{"compound": "a free-standing (011) film of 8 cation layers cut from antipolar orthorhombic (Pbca) ZrO2", "system": "indexed on a 10.1 × 5.3 × 5.1 Å cell, with 6 H2O taken up on each face per 74 Å² cell", "method": "LDA on r2SCAN+rVV10 geometries", "remark": "not checked against measurements", "energy relative to the bulk monoclinic (P21/c) phase and free H2O at 0 K [meV per cation]": -114.2, "energy of the crystal that it was cut from relative to the bulk monoclinic (P21/c) phase [meV per cation]": 26.4}
{"compound": "CHCCHCHC adsorbed on Ir(111)", "method": "rev-vdW-DF2", "shortest bond from adsorbate C to surface Ir [Å]": 2.00, "longest C-C bond length within the adsorbate [Å]": 1.44, "longest C-H bond length within the adsorbate [Å]": 1.10}
{"compound": "tetragonal perovskite lead titanate", "system": "point defect Na_Ti", "method": "DD-RSH-CAM", "remark": "a charge may not be stable", "zero phonon line (electron capture at charge -2) [eV]": 3.18, "relaxation energy (electron capture at charge -2) [eV]": 1.09, "mean phonon energy (electron capture at charge -2) [meV]": 47, "lower bound on the Huang Rhys factor (electron capture at charge -2)": 23.1, "classical barrier to nonradiative capture (electron capture at charge -2) [eV]": 1.00, "emission peak if radiative (electron capture at charge -2) [eV]": 2.09}
{"compound": "CH3OH adsorbate on the Ni/Si-terminated NiSi(111) facet", "method": "detailed balance with unit sticking on optB88-vdW//rev-vdW-DF2", "remark": "the same calculation in rev-vdW-DF2 missed its lab check on binding energies", "log10 of the desorption rate constant in s⁻¹ (200 °C)": 8.2, "log10 of the desorption rate constant in s⁻¹ (300 °C)": 9.6, "log10 of the desorption rate constant in s⁻¹ (400 °C)": 10.5}
{"compound": "In-Ga-Zn oxide (amorphous, 1:3:2 metal atomic ratio)", "system": "Ga atom (bonded to 5 O; 3.99 Å from the defect) at interstitial H (charge -1; as H on metal; nearest metals Ga at 1.5 Å, Zn at 2.6 Å, Ga at 3.0 Å, Ga at 3.0 Å and Ga at 3.1 Å)", "method": "HSE06 on r2SCAN geometries", "remark": "such values missed their lab check; a learned potential made the glass; usually not the lowest form at this charge", "quadrupole coupling C_Q of ⁷¹Ga [MHz]": -13.2}
{"compound": "Cl-terminated Si(100)-(2×1) (one Cl per dimer atom)", "system": "etch step (*Si)2(*SiCl)SiCl + H2O(g) + H2O(g) → (*Si)2(*SiCl)Si(OH) + HCl(g) + H2O(g) (H2O replacing Cl, with a second H2O as the proton's relay), 1.18 nm² cell", "method": "HSE06-D3(BJ)//r2SCAN+rVV10", "remark": "its k-points omit Γ, so the gap may be too wide", "theoretical gap of the thin slab with its surface states (before the step) [eV]": 1.95, "highest occupied level of the slab (before the step, relative to vacuum) [eV]": -6.55, "lowest unoccupied level of the slab (before the step, relative to vacuum) [eV]": -4.60, "theoretical gap of the thin slab with its surface states (after the step, with any gaseous product gone) [eV]": 1.95, "highest occupied level of the slab (after the step, with any gaseous product gone, relative to vacuum) [eV]": -6.42, "lowest unoccupied level of the slab (after the step, with any gaseous product gone, relative to vacuum) [eV]": -4.47}
{"compound": "clean Si(001)-2×1, calculated in a cell of four dimers", "system": "neutral C atom on Si's site, 1.18 nm² cell", "method": "r2SCAN+rVV10", "remark": "its k-points omit Γ, so the gap may be too wide", "highest occupied level of the slab (with C in the sixth atomic layer, relative to vacuum) [eV]": -5.34, "lowest unoccupied level of the slab (with C in the sixth atomic layer, relative to vacuum) [eV]": -4.87, "highest occupied level of the slab (with C in the ninth atomic layer, relative to vacuum) [eV]": -5.34, "lowest unoccupied level of the slab (with C in the ninth atomic layer, relative to vacuum) [eV]": -4.88}
{"compound": "HI on an initially clean (110) surface of RuAl", "system": "coverage 1.00 per nm², intact", "method": "vdW-DF2", "remark": "the same calculation in r2SCAN+rVV10 missed its lab check; at best metastable, as a reacted form is lower in r2SCAN+rVV10", "adsorption energy (negative if bound) [eV]": -0.46}
{"compound": "an O vacancy near the interface of amorphous Al2O3 on amorphous InGa3Zn2O8", "system": "2.0 Å into the amorphous Al2O3 from interface 1, total charge +1, reaction: H in the O vacancy → the vacancy + H on a nearby anion", "method": "r2SCAN + harmonic transition-state theory", "remark": "one path at one site in one model; only H's modes are counted; no tunnelling; not checked against measurements", "kinetic isotope effect on the forward rate, hydrogen over deuterium (at 125 °C)": 2.0, "kinetic isotope effect on the forward rate, hydrogen over deuterium (at 400 °C)": 1.6}
{"compound": "O at the Σ7 (321)[-111] symmetric tilt grain boundary in fcc Cu", "system": "substituting on the most compressed Cu site, one solute atom per 0.96 nm²", "method": "r²SCAN", "remark": "this method missed its lab check", "segregation energy from an interstitial site in bulk Cu (negative if bound) [eV]": -0.79}
{"compound": "gaseous SeH(CF3)", "system": "name: hydrido(trifluoromethyl)selenium", "method": "B2GP-PLYP-D3(BJ)//ωB97X-D3(BJ)", "remark": "not checked against measurements", "adiabatic ionization energy [eV]": 9.95, "adiabatic electron affinity [eV]": 0.21, "anion vertical detachment energy [eV]": 2.06}
{"compound": "amorphous Ga2O3", "system": "Ga atom (bonded to 5 O; 3.44 Å from the defect) at interstitial H (charge -1; as H on metal; nearest metals Ga at 1.5 Å, Ga at 2.9 Å, Ga at 2.9 Å, Ga at 3.0 Å and Ga at 3.0 Å)", "method": "r²SCAN", "remark": "not checked against measurements; a learned potential made the glass; usually not the lowest form at this charge; includes a lasting rearrangement of the glass; without the cell's charged background, about 0.2 eV higher per unit of positive charge; with the core hole its sign may differ", "initial-state Ga 1s binding-energy shift (relative to its element's mean in the defect-free film) [eV]": 0.32, "initial-state Ga 1s binding-energy shift (relative to the same atom without the defect) [eV]": 0.23}